DFT results

- diffusion of Ti along the Σ11 (113)[1-10] symmetric tilt GB in fcc Al: r²SCAN (remark: this method missed its lab check) energy barrier for migration along [1-10] of the pair formed by Ti on an Al site and an Al vacancy 1.14 eV, energy barrier for migration along [33-2] of the pair formed by Ti on an Al site and an Al vacancy 1.79 eV